Pt2Ni4Al9 in R3 by GAM -> V/N 15 Å³/atom